Compound & Space group & Case & Theory & Principal ¹³C hyperfine value (smallest in size) [MHz] & Principal ¹³C hyperfine value (middle in size) [MHz] & Principal ¹³C hyperfine value (largest in size) [MHz] & Core-polarization part of the isotropic ¹³C hyperfine coupling [MHz] \\
\hline
4H-silicon carbide & - & Mg$_{Si}$–P$_{C}$ pair, 4H polytype, charge +2, spin 3/2, on the quasi-cubic site of C and the quasi-cubic site of Si, about C3v symmetry, nucleus: C with 3 Si at 1.85 to 1.89 Å and 1 Mg at 2.09 Å, with the most spin, mean of 3 alike & HSE06 hybrid DFT & -0.34 & -0.38 & 51.4 & -20.6 \\
carbon (C) & Fd-3m & Ge$_{C}$–C$_{i}$ pair, charge +1, spin 1/2, about C1 symmetry, nucleus: C with 3 C at 1.52 Å and 1 Ge at 1.81 Å, 4.12 Å from the atom with the most spin & HSE06 hybrid DFT & 13.0 & 13.1 & 23.2 & -3.52 \\